Calculated properties

| crystal | space group | case | method | remark | result |
|---|---|---|---|---|---|
| Ag2MnSnS4 | I-42m | - | PBEsol | - | heat of formation -0.30 eV per atom |
| monoclinic WMo3Te8 | Pm, No. 6 | +2% (001) biaxial strain | LDA | - | DOS near E_F (about ±0.4 eV) 0.363 states/eV per atom |
| hexagonal AsS | P63mc, No. 186 | - | LDA | - | DOS near E_F (about ±0.2 eV) 0.763 states/eV per atom; average Fermi velocity 3.633 10⁵ m/s |
| HfZrO4 | I41/a | - | RPBE | - | computed energy gap 4.28 eV |
| monoclinic GaAlSb2 | Cm, No. 8 | +1.6% [001] uniaxial strain, lateral dimensions fixed | PBE0@PBE | - | computed energy gap 1.54 eV |
| CuAu-ordered InGaSb2 | P-4m2 | +3.6% shear strain between [100] and [001] | r2SCAN | - | energy difference ΔE with respect to the unstrained lattice 4.111 meV atom⁻¹; shearing stress 1.187 GPa |
| monoclinic Nb2MoGe2Si4 | Cm, No. 8 | - | PET-OMAD-S (machine-learned potential) | without LO-TO splitting | highest-frequency Γ mode without LO–TO splitting 347 cm⁻¹ |
| cubic Sb2Sn2O7 | Fd-3m, No. 227 | - | PBEsol | - | elastic stiffness constant C44 69.52 GPa; Poisson's ratio ν_H in the Hill approximation 0.308; longitudinal wave speed c_L in a polycrystal 6.280 km s⁻¹; v_t (polycrystal) 3.309 km s⁻¹; Debye characteristic temperature from elastic data 465.9 K |
| tetragonal Ni9Al2Ge | P4/mmm, No. 123 | +1.5% (100) biaxial strain | PBEsol | - | largest single-site spin moment (m_max) 0.230 μB; energy difference ΔE with respect to the unstrained lattice 3.498 meV atom⁻¹; ⟨σ_∥⟩ (tension positive) 3.097 GPa |
| tetragonal GeScSbTe4 | I-4m2, No. 119 | - | PET-OMat-S (machine-learned potential) | - | volume per atom 31.5 Å³ per atom |
| HfZrMo4N6 | P312 | +1% biaxial strain in the (0001) plane, other dimensions held | PET-OMAD-S (machine-learned potential) | - | energy difference ΔE with respect to the unstrained lattice 4.125 meV atom⁻¹; ⟨σ_∥⟩ (tension positive) 6.192 GPa |
| cubic Hg4Se3S | P-43m, No. 215 | +2.4% (001) biaxial strain | PBE+D3(BJ) | - | computed energy gap 0.00 eV |